First-principles data

Compound	Symmetry	Method	Result
monoclinic TlSbBr4	No. 15	r2SCAN+rVV10	volume 34 Å³ per atom
tetragonal Mg2Rh2Zn	No. 127	r²SCAN	energy of formation -0.4 eV per atom